Simulation summary

We ran SevenNet-l3i5 (machine-learned potential) on Al$_{3}$GaP$_{2}$Sb$_{2}$ (P$\bar{4}$m2) (+2% biaxial strain in the (001) plane) and found that its volume is 25.3 Å³ per atom.